DFT results

single W atom adsorbed on the H-passivated Ge(100)-2×1 surface with one H per dimer atom, not restricted to non-reactive adsorption | HSE06+D3(BJ)//r²SCAN+rVV10 (remark: the same calculation in r2SCAN+rVV10 missed its lab check; an atom lies within the surface; it reacts with the surface, and a lower structure may well be missing) | binding energy against the free atom (positive if bound) 5.25 eV
single Zn adatom on bare C54-TiSi2(001), not restricted to non-reactive adsorption | r²SCAN+rVV10 (remark: this method missed its lab check; may include a change of the surface itself; it reacts with the surface, and a lower structure may well be missing; the thin slab distorts; the surface is metastable, as it has a lower form) | binding energy against the free atom (positive if bound) 1.83 eV
single Mn adatom on 4H-SiC(0001), with one H on each top Si atom, not restricted to non-reactive adsorption | r²SCAN+rVV10 (remark: this method missed its lab check; it reacts with the surface, and a lower structure may well be missing) | binding energy against the free atom (positive if bound) 0.89 eV
a single Sb adatom on bare WC(0001), ending in W, unreacted with the surface | GGA-PBEsol (remark: the same calculation in r2SCAN+rVV10 missed its lab check) | binding energy against the free atom (positive if bound) 4.81 eV
single Ir adatom on clean Si(100)-p(2×2) with buckled dimers, not restricted to non-reactive adsorption | r²SCAN+rVV10 (remark: this method missed its lab check; it reacts with the surface, and a lower structure may well be missing) | binding energy against the free atom (positive if bound) 7.41 eV
a single Zn adatom on Mo(110), unreacted with the surface | r²SCAN+rVV10 (remark: this method missed its lab check) | binding energy against the free atom (positive if bound) 1.91 eV
single Al adatom on β-Si3N4(10-10) with 4.5 NH2 and 4.5 NH per nm², adsorption only, no surface reaction | GGA-PBEsol (remark: the same calculation in r2SCAN+rVV10 missed its lab check; may include a change of the surface itself) | binding energy against the free atom (positive if bound) 1.28 eV
a single Zn adatom on bare RuAl(110), unreacted with the surface | r²SCAN+rVV10 (remark: this method missed its lab check; the program warned about an electronic state; the slab's magnetism may be an artefact) | binding energy against the free atom (positive if bound) 1.99 eV
atomic Fe on a single PtSe2 sheet (1T polytype, isolated adatom), adsorption only, no surface reaction | HSE06+D3(BJ)//r²SCAN+rVV10 (remark: the same calculation in r2SCAN+rVV10 missed its lab check; rests on an intact structure that is metastable against reacting with the surface) | binding energy against the free atom (positive if bound) 1.58 eV